Computed values

adsorbed NHCHCHN on Al/Ni-terminated NiAl(110) | rev-vdW-DF2 | shortest adsorbate-to-substrate N–Al bond distance: 1.89 Å | shortest adsorbate-to-substrate N–Ni bond distance: 2.01 Å | longest N–C bond in the adsorbed species: 1.38 Å | C–H bond distance in the adsorbate: 1.09 Å | r(C–C) within the adsorbate: 1.39 Å | N–H bond distance in the adsorbate: 1.02 Å